Calculations on 4H-SiC:Cd (P63mc, 1.56% of C sites, [Cd] = 7.6×10²⁰ cm⁻³) (ordered array of neutral impurities on hexagonal (h) sites, 4 nearest-neighbor Si, pure host's r2SCAN lattice, local symmetry 3m, spin-orbit coupling neglected) with r2SCAN (remark: not checked against measurements) yield a computed mean energy of the lowest minority-spin Cd p level in the gap (above the valence band edge) of 1.75 eV, a computed bottom of the lowest minority-spin Cd p level in the gap (above the valence band edge) of 1.67 eV, a computed top of the lowest minority-spin Cd p level in the gap (above the valence band edge) of 1.80 eV, a filling of the lowest minority-spin Cd p level in the gap of 100 % and a share on Cd of the lowest minority-spin Cd p level in the gap of 27 %.